DFT results

Q: What does DFT-HSE06 give for Ga substituting for Ge (GaGe) (3-fold site) in La2Pt2Ge3 in No. 11 (site fraction 1/12)?
A: The N(E) within ~0.4 eV of E_F is 0.306 states/eV per atom.

Task: estimate the TASK result for MgIrZn2 in No. 139.
Answer: N(E) within ~0.4 eV of E_F 0.300 states/eV per atom

Task: estimate the r²SCAN+rVV10 result for Ir2Rh9Pt in No. 123.
Answer: N(E) within ~0.4 eV of E_F 1.237 states/eV per atom

Q: What does DFT-r2SCAN give for Ga substituting for Fe (GaFe) in CuAl2-type Fe2B (site fraction 1/16)?
A: The N(E) within ~0.4 eV of E_F is 0.462 states/eV per atom, the spin polarization ratio near the Fermi energy is -44.66 %, the net magnetic moment of the simulation cell (spin only) is 33.63 Bohr magnetons and the maximum atom-resolved spin moment is 2.547 Bohr magnetons.